Calculated properties

According to PBE+rVV10L, a sheet of Mo1 S1 Se1 (uniaxial ε = +3.6% along the shortest lattice translation) (remark: without LO-TO splitting) has an ω_max(Γ) of 425 cm^-1. At the PBE+D3(BJ) level, Hf1 S3 Se1 Sn1 [No. 156] (using the TiSnS3Se cell parameters) shows a computed energy band gap of 0.2 eV. At the LDA level, Al1 Ru2 Ti1 [No. 123] ([001] axis strained uniaxially by +3%) shows an atomic volume of 14 A^3/atom. According to r2SCAN, Co1 Mo1 Si1 [No. 216] has a magnetic moment per atom of 0.3 Bohr magnetons per atom. According to PBE, Sn2HgSeTe2 [P3m1] (remark: without LO-TO splitting) has an ω_max(Γ) of 119 cm^-1. At the PBEsol level, Ac4 Ge2 Hg1 Li1 [No. 166] ([0001] axis strained uniaxially by +1%) shows an electronic DOS in a window of about ±0.2 eV centered on the Fermi energy of 0.912 states/eV per atom, a ΔE vs. the undeformed cell of 0.458 meV atom⁻¹ and a σ (uniaxial, tension positive) of 0.546 GPa. At the PBE+D3(BJ) level, Bi1 Sb1 Se1 Te2 [No. 160] (+0.75% (0001) biaxial strain) shows a strain perpendicular to the (0001) plane of -0.805 %. According to PBEsol, Pb2SnTiO6 [R3m] has a lowest Γ-point phonon frequency excluding acoustic modes (imaginary reported as negative) of -97.82 cm^-1.